Calculated properties

[LAK on r²SCAN geometries] glassy InGaZnO₄, Zn atom (bonded to 4 O; 2.42 Å from the defect) at interstitial H (charge +1; as a hydroxyl; nearest metals Zn at 2.4 Å, Ga at 2.5 Å, In at 2.8 Å, In at 2.9 Å and Zn at 2.9 Å) (remark: such values missed their lab check; a learned potential made the glass; includes a lasting rearrangement of the glass): quadrupole coupling C_Q of ⁶⁷Zn = 19.1 MHz